Computed values

| crystal | system | method | remark | quadrupole coupling C_Q of ¹¹⁵In [MHz] | field-gradient asymmetry η |
|---|---|---|---|---|---|
| amorphous InGaZnO4 of low density (5.53 g/cm³) | In atom (bonded to 5 O; 3.12 Å from the defect) at interstitial H (charge +1; as a hydroxyl; nearest metals In at 2.6 Å, In at 2.6 Å, Ga at 2.8 Å, Zn at 3.1 Å and In at 3.1 Å) | r2SCAN meta-GGA | such values missed their lab check, which had only other elements; a learned potential made the glass; includes a lasting rearrangement of the glass | -162 | 0.61 |